DFT results

| Crystal | Functional | Remark | Result |
|---|---|---|---|
| GaAs0.4375P0.4375Sb0.125/In0.4375Al0.5625P on GaAs(001) | HSE06 + SOC | - | conduction band discontinuity ΔEc (positive if higher in the second layer) -0.137 eV; valence band discontinuity ΔEv (positive if higher in the first layer) 0.822 eV; calculated band gap of the first layer 1.49 eV; calculated band gap of the second layer 2.18 eV |
| SrGeO3/PbTiO3 on a (001) CaTiO3 substrate | a dielectric-dependent hybrid + SOC | this method failed a lab check: barrier for electrons | conduction band discontinuity ΔEc (positive if higher in the second layer) 1.12 eV |